First-principles data

| Compound | Symmetry | Case | expt. | Method | Remark | Surface energy σ [J/m²] |
|---|---|---|---|---|---|---|
| ordered MgS0.5Se0.5(11-20) slab | P3m1 | 10.3 Å thick | - | SCAN | doubtful: it includes the strain energy of another functional's geometry | 0.6 |
| Ta2NbTe6 (tantalum niobium telluride) | C2/m | (010) facet, 7.2 Å thick | - | DFT (PBEsol) | - | 0.7 |
| cubic NbC(001) slab | - | 4.4 Å thick | NbC (Fm-3m): mean surface energy 2.35 J/m² | DFT (PBEsol) | - | 1.8 |
| BaNi2As2 | C2/m | (001) surface, 3.9 Å film | - | DFT (PBEsol) | - | 0.8 |
| Sc2TiSiO7(010) slab | Cm | 13.0 Å thick | - | r2SCAN meta-GGA | - | 1.4 |
| InGaPSb(11-20) slab | R3m | 4.2 Å thick | - | DFT (PBEsol) | - | 0.3 |
| TiWO4 (titanium tungsten oxide) | P-42_1m | (001) facet, 11.6 Å thick | - | PET-OMat-S (machine-learned potential) | - | 2.1 |
| HfNbC2 (hafnium niobium carbide) | R-3m | (11-20) facet, 6.4 Å thick | - | DFT (PBE) | - | 3.3 |
| YLuO3 (yttrium lutetium oxide) | P3m1 | (11-20) facet, 5.5 Å thick | - | DFT (PBE) | - | 1.5 |
| Ti5MoN6 (titanium molybdenum nitride) | C2/m | (100) facet, 4.5 Å thick | - | r2SCAN meta-GGA | - | 3.0 |
| InAlO3 (indium aluminum oxide) | P6_3/mmc | (10-10) facet, 11.3 Å thick | - | MACE-MPA-0 (machine-learned potential) | - | 0.9 |
| SnCd2Se2Te(11-20) slab | P3m1 | 4.2 Å thick | - | DFT (PBE) | doubtful: it includes the strain energy of another functional's geometry | 0.1 |
| B20 CoSi(001) slab | - | 4.4 Å thick | - | DFT-LDA | doubtful: it includes the strain energy of another functional's geometry | 2.3 |
| CoNiSi2 (cobalt nickel silicide) | Pmm2 | (110) facet, 4.4 Å thick | - | DFT (PBE) | - | 1.3 |
| Fe2Ni | C2/m | (100) surface, 18.4 Å film | - | PET-OMat-S (machine-learned potential) | - | 2.1 |
| BaSrZr2O6 (barium strontium zirconium oxide) | I-42m | (100) facet, 8.8 Å thick | - | DFT (PBE) | - | 1.0 |
| CaAl2Si2 | P-3m1 | (11-20) surface, 6.2 Å film | - | DFT (PBE) | - | 0.9 |
| ordered Cd0.25Mg0.75O(010) slab | Cm | 5.1 Å thick | - | MACE-MPA-0+D3(BJ) (machine-learned potential) | - | 1.4 |
| α′-Ag3In(111) slab | Pm-3m | 7.3 Å thick | - | DFT (PBE) | - | 0.6 |
| ordered Sc0.5Al0.5N(110) slab | P4/mmm | 6.4 Å thick | - | WC | doubtful: it includes the strain energy of another functional's geometry | 1.1 |
| intermetallic MoPt2(001) slab | Immm | 16.5 Å thick | - | DFT (PBEsol) | - | 2.7 |
| ordered Hf0.5Ti0.5Ge(010) slab | Amm2 | 5.6 Å thick | - | PET-OMat-S (machine-learned potential) | - | 1.5 |
| Al2NP | R3m | (11-20) surface, 3.4 Å film | - | DFT (PBEsol) | - | 0.5 |
| TaNbN (tantalum niobium nitride) | P4/nmm | (100) facet, 7.8 Å thick | - | DFT (PBEsol) | - | 2.7 |